First-principles data

HSE gives an O vacancy with 2 N in place of 2 O beside it near the interface of orthorhombic Hf0.5Zr0.5O2(100) on amorphous Al2O3 (0.0 Å into the amorphous Al2O3 from interface 1) (remark: one site in one model; involves a charge at which two N have bonded as N2 or its anion; the defect moves or rebonds away from this site; includes a wider rearrangement of the stack; this method missed its lab check) a CTL (+2/0) relative to the o-Hf0.5Zr0.5O2 VBM of 3.51 eV.
HISS gives an O vacancy with added H near the interface of orthorhombic Hf0.5Zr0.5O2(100) on amorphous SiO2 (3.0 Å into the orthorhombic Hf0.5Zr0.5O2 from interface 1) (remark: one site in one model; the passivant doesn't stay bonded at the defect; a nearby site is lower; a lower state of another sort isn't counted; its depth differs with its charge; the same calculation in HSE06 missed its lab check) a CTL (+3/+1) relative to the o-Hf0.5Zr0.5O2 VBM of 3.54 eV.